Calculated properties

Compound & System & Method & Remark & Result \\
\hline
elementary step MoO$_{2}$Br$_{2}$* → MoO$_{2}$Br* + Br* on NH-covered Mo(110) with 10.7 preadsorbed NH per nm² & slab area 1.12 × 10⁻¹⁴ cm² per cell & harmonic transition-state theory on rev-vdW-DF2 & this method missed its lab check on clean surfaces' barriers; the layer rearranges into a higher form than its reference, and a lower one may exist; the barrier may be far too high, as the path may not begin at the reactant's lowest pose; the saddle has no imaginary mode on a rigid slab; may be too fast, as any rise to the separated fragments isn't counted & log10(k$_{f}$/s⁻¹) at 200 °C 3.0; log10(k$_{f}$/s⁻¹) at 300 °C 4.5; log10(k$_{f}$/s⁻¹) at 400 °C 5.6 \\
surface reaction RuOF_ads → RuF_ads + O_ads on single-crystal Ru(0001) & - & harmonic transition-state theory on r2SCAN+rVV10//rev-vdW-DF2 & the same calculation in rev-vdW-DF2 missed its lab check on barriers & log10(k$_{f}$/s⁻¹) at 200 °C 10.0; log10(k$_{f}$/s⁻¹) at 300 °C 10.5; log10(k$_{f}$/s⁻¹) at 400 °C 10.8; log10 of the reverse reaction rate per site in s⁻¹ at unit coverages and 300 °C 2.8 \\